{"compound": "Ti2Mn2IrCoGe2", "space_group": "P-4m2", "system": "Au substituting for Co, 1 in 4", "method": "r2SCAN", "substitution energy [eV]": 1.9}
{"compound": "AgNbTaF12", "space_group": "P1", "method": "SevenNet-0 (machine-learned potential)", "remark": "doubtful: it includes the strain energy of another functional's geometry", "formation energy [eV/atom]": -2.7}
{"compound": "MoWTl2O8", "space_group": "Immm", "method": "rMS-RPBEl", "density of states within about 0.4 eV of the Fermi level [states/eV per atom]": 0.297}
{"compound": "AlIn3As4", "space_group": "P-4m2", "system": "In(i)× defect, 32-atom supercell, elemental reference states", "method": "TPSS", "remark": "doubtful: it includes the strain energy of another functional's geometry", "formation energy [eV]": 3.2}
{"compound": "Ni6Zn8Ga", "space_group": "R-3", "system": "(0001) surface, 9.7 Å film", "method": "r2SCAN", "density of states within about 0.2 eV of the Fermi level [states/eV per atom]": 0.596}
{"compound": "Ga4As3Sb", "space_group": "I-42m", "system": "V(Ga)× defect, simulation box of 40 atoms", "method": "r2SCAN+D4", "computed widest gap near the Fermi level [eV]": 0.549, "computed gap between filled and empty levels [eV]": 0.000, "experimental value": "GaAs0.75Sb0.25 (alloy, F-43m): band gap 1.08 eV (film, 300 K, photoemission)"}
{"compound": "GaMnGe (001) surface", "space_group": "I4/mmm", "system": "thickness t = 5.7 Å", "method": "HSE06", "net magnetic moment [μB/atom]": 1.2}
{"compound": "Ti2Pt3S5Se5", "space_group": "P3m1", "system": "neutral S-on-Ti antisite (next to 6 S), 45-atom cell", "method": "r2SCAN+D3(BJ)", "density of states within about 0.4 eV of the Fermi level [states/eV per atom]": 0.212}
{"compound": "HfZrSSe3", "space_group": "Cm", "system": "sheet, 1 layer", "method": "HSE06@PBE", "computed smallest direct gap [eV]": 1.522}
{"compound": "BaMgY2O5", "space_group": "Immm", "method": "PBEsol", "remark": "without LO-TO splitting", "highest zone-center phonon frequency [cm-1]": 845}
{"compound": "PtNb2 (101) surface", "space_group": "I4/mcm", "system": "thickness t = 12.0 Å", "method": "r2SCAN", "mean distance to the nearest neighbour [Å]": 2.652, "distance between the film's outermost nuclei [Å]": 10.44, "shortest distance between two atoms [Å]": 2.584}
{"compound": "Hf4BN2", "space_group": "Cmcm", "method": "PBEsol", "remark": "doubtful: the average over energy may be far from the value at the Fermi level itself, and can even change the other way", "density of states within about 0.4 eV of the Fermi level [states/eV per atom]": 0.380}
{"compound": "PtSnTi2S8", "space_group": "P3m1", "system": "V(Ti)× defect (site 1 of 2), 36-atom supercell, elemental reference states", "method": "r2SCAN+rVV10", "formation energy [eV]": 8.5}
{"compound": "AuAg3Sb4Te4", "space_group": "Cm", "method": "PBEsol", "mean distance from Ag to its 7 nearest neighbours [Å]": 2.881, "mean distance from Au to its 7 nearest neighbours [Å]": 2.871}
{"compound": "Sb4Se3Te3", "system": "atomically thin sheet", "method": "PBEsol", "remark": "doubtful", "ionization energy [eV]": 5.1}
{"compound": "Ga4N3As", "space_group": "Pm", "system": "Si substituting for As, 1 in 4", "method": "SevenNet-0 (machine-learned potential)", "substitution energy [eV]": 0.6}